DFT results

MgHgCdS3 (Imm2); PET-OMAD-S (machine-learned potential); E_form -0.74 eV atom⁻¹
Ag₂GeTe₄Zn (No. 121); PET-MAD-S 1.6 (machine-learned potential); E_form -0.21 eV atom⁻¹
potassium trichloride (KCl₃) (No. 166); r²SCAN; E_form -1.13 eV atom⁻¹
Y2GeO5 (Cmc21); r²SCAN; E_form -3.09 eV atom⁻¹
ordered Hg₀.₂Zn₀.₈S₀.₂Te₀.₈ (No. 82); PBEsol; E_form -0.41 eV atom⁻¹
AuHfZn₂ (No. 225); WC; E_form -0.24 eV atom⁻¹
Au₄InLa (No. 216); HSE06; E_form -0.53 eV atom⁻¹
Ga₂H₂STe (No. 1); r²SCAN+D3(BJ); E_form -0.38 eV atom⁻¹
BeMg₃Se₄ (No. 160); HSE06; E_form -1.22 eV atom⁻¹
ordered Mg₀.₂Zn₀.₈S₀.₆Se₀.₄ (No. 160); HSE06 (remark: doubtful: it includes the strain energy of another functional's geometry); E_form -1.04 eV atom⁻¹
Al₄N₃P (No. 6); TPSS; E_form -1.04 eV atom⁻¹
HfSn2S4Se2 (P-3m1); r²SCAN (remark: doubtful: it includes the strain energy of another functional's geometry); E_form -0.91 eV atom⁻¹
NiRuTaZn (No. 47); LDA; E_form -0.22 eV atom⁻¹
niobium trialuminide (NbAl₃) (No. 194); HSE06; E_form -0.28 eV atom⁻¹ [experimental value: NbAl3 (I4/mmm): formation enthalpy = -28.4 kcal/mol (298 K)]
CdNa₂SnTe₄ (No. 82); PET-MAD-S 1.6+D3(BJ) (machine-learned potential) (remark: doubtful: it relaxed to a cell whose proportions differ from the given one's by over 8%); E_form -0.64 eV atom⁻¹
ZrMo2C (Cmmm); PET-OMat-S (machine-learned potential); E_form -0.23 eV atom⁻¹